Simulation summary

PBEsol predicts that Al$_2$CuISe$_3$ [Cm, no. 8] has an electron effective mass of 0.17 mₑ. r²SCAN predicts that C$_6$Ge$_6$Si$_3$Sn [Pm, no. 6] has an electron effective mass of 0.32 mₑ. MS-B86bl predicts that CaMnF6 [Fm-3m] (remark: doubtful) has an electron effective mass of 5.80 mₑ. rev-vdW-DF2 gives BiS$_6$Sb$_2$Sc [Cm, no. 8] an electron effective mass of 0.53 mₑ. rVV10 gives a sheet of NbSe2IBr [P-1] (2 layers) an electron effective mass of 1.83 mₑ. r2SCAN+D3(BJ) predicts that Hf$_4$S$_3$Se$_5$ [Pm, no. 6] has an electron effective mass of 0.44 mₑ. mBEEF predicts that AlInTe$_3$ [P2$_1$/c, no. 14] has an electron effective mass of 0.61 mₑ. GAM predicts that FrK2AgAu2Bi2 [C2/m] has an electron effective mass of 0.15 mₑ. rVV10 gives a sheet of Ga4SeS3 [C2/m] (2 layers) an electron effective mass of 0.17 mₑ. PBEsol predicts that Br$_2$Cs$_2$I$_4$Th [I4/mmm, no. 139] has an electron effective mass of 0.91 mₑ. PBEsol gives Ag$_3$LiSe$_4$Zr [P$\bar{4}$3m, no. 215] an electron effective mass of 0.25 mₑ. vdW-DF3-opt1 predicts that Cd$_3$HgS$_3$Se [Amm2, no. 38] (remark: doubtful: the gap is so narrow that the bands may be inverted) has an electron effective mass of 0.04 mₑ. HISS gives an isolated sheet of HgSe [Pnma, no. 62] (layer count 2) an electron effective mass of 0.23 mₑ. r2SCAN+D3(BJ) gives β-H$_3$RbSi an electron effective mass of 0.72 mₑ. r2SCAN+D3(BJ) predicts that H$_5$K$_3$Zn [I4/mcm, no. 140] has an electron effective mass of 0.62 mₑ. SCAN predicts that an isolated sheet of At$_2$Pb [P6$_3$mc, no. 186] (1 monolayer) has an electron effective mass of 0.20 mₑ.